Simulation summary

C2/m β-Ga2O3 as a free-standing (001) film of 6 cation layers (2 NH in place of O on every face per 37 Å² cell, 2×1 surface cell, indices w.r.t. the 12.2 × 3.0 × 5.8 Å cell) was studied in r2SCAN+rVV10 (remark: not checked against measurements), where its average bond length of 4-fold coordinated surface N equals 1.97 Å, its average Bader charge of 4-fold coordinated surface N equals -1.57 e, its avg. M–NH2 bond length (surface NH2, bound to 2 cations) equals 2.01 Å and its mean Bader charge qB of surface NH2 species shared by 2 metal centres equals -0.45 e.
Within r2SCAN+rVV10 on rescaled rev-vdW-DF2 geometries, bulkward diffusion of B at Ni(111) (ferromagnetic) (B coverage 2.1 atoms/nm², from the most stable surface site to the most stable subsurface site up to 2.15 Å deep) (remark: not checked against measurements) is found to have a zero-point-exclusive overall barrier height of 1.13 eV.
Within HISS, N on O's site next to Si on Ga's site in InGaZnO4 (P2/m) (with its cations ordered, on the O site with 2 Ga + 2 Zn neighbours at a mean 2.03 Å, net spin 1 μB at charge +1 and 0 μB at charge 0) (remark: such values missed their lab check) is found to have an E_rel (q = +1, from the q = 0 geometry) of 1.34 eV, a mean number of phonons emitted (Huang–Rhys factor) on relaxing in charge state +1 from the charge 0 geometry of 46, an effective phonon energy at charge +1, +1/0 configuration coordinate of 26 meV, an E_rel (q = 0, from the q = +1 geometry) of 1.37 eV, a mean number of phonons emitted (Huang–Rhys factor) on relaxing in charge state 0 from the charge +1 geometry of 46 and an effective phonon energy at charge 0, +1/0 configuration coordinate of 26 meV.
the reaction BH3* + Cl* → BH2* + HCl* on Mo(321) precovered with 7.2 Cl per nm² (surface cell area 1.11 nm²) was studied in RPBE//rev-vdW-DF2 (remark: not checked against measurements; the layer rearranges into a higher form than its reference, and a lower one may exist), where its reaction energy relative to isolated adsorbed species, without coadsorbate interactions equals 1.14 eV.
gaseous AsH2(SH) (name: (sulfanyl)arsine) was studied in binary-encounter-Bethe (BEB) theory on G0W0 levels//ωB97X-D3(BJ) (remark: this method missed its lab check), where its peak value of the total electron ionisation cross-section Q_ion equals 9.43 Å².
polar orthorhombic (Pca21) HfO2 with Y on 6.25% of the cation sites and Nb on 6.25% of the cation sites (clamped to the polar phase's (001) plane at 0% biaxial strain, in its own lowest orientation, one quasi-random Hf28Y2Nb2O64 cell) was studied in DFT-LDA (remark: not checked against measurements), where its short lattice constant of the pseudocubic cell equals 4.989 Å, its length of the middle pseudocubic axis equals 5.009 Å and its pseudocubic long-axis length equals 5.189 Å.
A Ga atom (bonded to 3 N at 1.87 Å; 2.4 Å from the defect's centre; 1.7 Å into the Al0.25Ga0.75N from the interface at the Ga face (0001) of GaN) at an N vacancy (charge +3; 1.0 Å into the Al0.25Ga0.75N from the interface at the Ga face (0001) of GaN) in a stack of pseudomorphic Al0.25Ga0.75N/GaN(0001) was studied in HSE06 ΔSCF (remark: atoms' shifts narrowly missed their lab check; one small model of the interface; the alloy is an ordered stand-in; includes this model's interface dipole), where its ΔBE(Ga 2p) vs. the interior average of defect-free GaN equals 2.09 eV.
The reaction NH3(g) + C2H5* → NH2* + C2H6(g) (exchange with a surface group; the molecule's H atom bonds to the surface group's C atom, and the rest of the molecule stays on the surface) at a surface Ga atom on otherwise adsorbate-free GaN(11-20) surface (with an H-terminated N neighbour, 1.14 nm² supercell) was studied in rev-vdW-DF2//r2SCAN+rVV10 (remark: not checked against measurements), where its precursor-state adsorption energy before reaction (negative = bound) equals -1.75 eV, its E(separated products) − E(separated reactants) equals 0.22 eV, its overall reaction energy at the best site found, separated reactants to separated products equals -0.55 eV and its reaction energy to the adsorbed product state, referenced to the separated reactants, before desorption equals -0.08 eV.